DFT results

## PbIn2ThTe4 [P2/m], Cd-on-In substitution (CdIn) (site 1 of 2), 1 in every 8 substituted
HSE06 results
remark: doubtful: it includes the strain energy of another functional's geometry
substitution energy: 0.8 eV

## Rh4Co4Ru [Cm]
PBEsol results
mass per unit volume: 11.39 g cm⁻³
mean NN distance: 2.532 angstrom
a-axis lattice constant: 10.98 angstrom
lattice constant b: 3.615 angstrom
cell parameter along the c axis: 7.745 angstrom
conventional-cell β: 134.8 degrees

## (11-20)-oriented CuPtNb surface [P-6m2], film thickness 8.6 Å
r2SCAN results
density of electronic states g(E) within roughly 0.2 eV on either side of the Fermi level: 0.828 states/eV per atom

## MoO3-II
rVV10 results
computed largest gap near EF: 1.856 eV
computed electronic gap between occupied and empty levels: 1.856 eV
expt.: MoO3 (Pnma): band gap = 2.9 eV (crystalline)

## MnMg2I6 [P-31m]
SCAN+rVV10 results
average volume per atom: 34 Å³ per atom

## AlAgSiS4 [I-4], Pb-on-Al substitution (PbAl), 1 in every 5 substituted
HLE16 results
total spin moment ms of the cell: 0.996 μ_B
maximum atom-resolved spin moment: 0.148 μ_B

## (101)-oriented Zr2La2O5Te2 surface [I4/mmm], film thickness 12.2 Å
HISS results
electron affinity: 2.0 eV

## (11-20)-oriented SnInSb surface [P63mc], film thickness 8.5 Å
HSE06 results
remark: doubtful: it includes the strain energy of another functional's geometry
surface energy σ: 0.4 J m-2

## Au2PtLa8, (110) thin film, thickness t ≈ 10 Å (ordered-cell indices), Lu substitution at the outermost La sites
HISS results
density of electronic states g(E) within roughly 0.2 eV on either side of the Fermi level: 0.905 states/eV per atom

## (100)-oriented CoHf2Ge2 surface [P4/mbm], film thickness 12.4 Å
LDA results
work function φ: 4.0 eV

## Cd2Pb3Sn3S8 [Pmm2]
SCAN+rVV10 results
remark: doubtful: it includes the strain energy of another functional's geometry
ΔEf: -0.5 eV per atom

## Sb2Se2Te [R3m], Ni-on-Sb substitution (NiSb) (next to 3 Se and 3 Te), 1 in every 14 substituted
mBEEF results
remark: doubtful: the moment doesn't fit the electron count, so bands are partly filled on this k-mesh
total spin moment ms of the cell: 1.25 μ_B
maximum atom-resolved spin moment: 1.227 μ_B

## AlRuZr [P31m], neutral Al vacancy (VAl), 27-atom simulation cell
r2SCAN results
density of electronic states g(E) within roughly 0.4 eV on either side of the Fermi level: 0.638 states/eV per atom

## delafossite CoPdO2, Rh-on-Pd substitution (RhPd), x_Rh = 14.3%
r2SCAN results
density of electronic states g(E) within roughly 0.4 eV on either side of the Fermi level: 0.196 states/eV per atom

## K3ScV2O8 [P-3m1], neutral O vacancy (2-fold site), 42-atom cell, from the pure elements
PBEsol results
defect formation enthalpy ΔHf: 5.3 eV

## Al2CaBa2P4 [C2/m]
PET-OMat-S+D3(BJ) (machine-learned potential) results
bulk modulus B: 51 GPa

## (10-10)-oriented Fe3CrSb4 surface [P-3m1], film thickness 10.2 Å
HSE06 results
remark: doubtful: it includes the strain energy of another functional's geometry
surface energy σ: 0.4 J m-2

## (110)-oriented Cs3BP2 surface [C2/c], film thickness 19.8 Å
r2SCAN results
computed E_gap: 1.7 eV

## Nb8Sc [I4/mmm]
r²SCAN-L results
computed E_gap: 0.0 eV

## Re4W2Ti [I4mm]
OFR2 results
density of electronic states g(E) within roughly 0.4 eV on either side of the Fermi level: 0.752 states/eV per atom

## CdPb5Se3Te3 [P1], neutral antisite Cd on the Te sublattice (CdTe) (next to 6 Pb), relative to the pure elements, supercell of 24 atoms
LDA results
defect formation enthalpy ΔHf: 2.0 eV

## Al3GaZn4Y2 [P-4m2], neutral antisite Ga on the Al sublattice (GaAl) (4-fold site), 30-atom simulation cell
MVS results
density of electronic states g(E) within roughly 0.4 eV on either side of the Fermi level: 0.248 states/eV per atom

## Al2CuAg3 [P4mm]
HSEsol results
computed E_gap: 0.0 eV

## (100)-oriented GaCu7Si2 surface [I4/mmm], film thickness 5.9 Å
BEEF-vdW results
density of electronic states g(E) within roughly 0.2 eV on either side of the Fermi level: 0.313 states/eV per atom

## Pt5Al [P-62m], neutral Pt vacancy (next to 2 Al and 10 Pt), 36-atom cell, Al-rich
r2SCAN results
defect formation enthalpy ΔHf: 0.7 eV

## AlGa2Sr2 [C2/m], Cu-on-Ga substitution (CuGa) (9-fold site), 1 in every 12 substituted
HSE06 results
substitution energy: 0.8 eV

## (110)-oriented Al2Co5Ti3 surface [P4/mmm], film thickness 8.2 Å
r2SCAN results
remark: doubtful
mean NN distance: 2.455 angstrom
film thickness (nucleus to nucleus): 6.385 angstrom
separation of the closest pair of atoms: 2.358 angstrom

## Sc2RuNi [P4/mmm], (110) surface, 9.0 Å film
r2SCAN results
mean NN distance: 2.642 angstrom
film thickness (nucleus to nucleus): 6.800 angstrom
separation of the closest pair of atoms: 2.571 angstrom

## TiSi [Cmcm], (010) surface, 9.3 Å film
PBEsol results
work function φ: 3.6 eV

## (110)-oriented Rh2ZrHf3 surface [P4/mmm], film thickness 6.9 Å
r2SCAN results
work function φ: 3.9 eV

## CdK4Cl6 [R-3c]
r2SCAN results
computed largest gap near EF: 4.754 eV
computed electronic gap between occupied and empty levels: 4.754 eV

## YHBrI [R3m]
rev-vdW-DF2 results
mh* (harmonic average over directions): 0.913 m_e